Formula	Space group	Functional	Average electron effective mass [m0]
Zn$_{4}$SSe$_{2}$Te	Pmm2	WC	0.10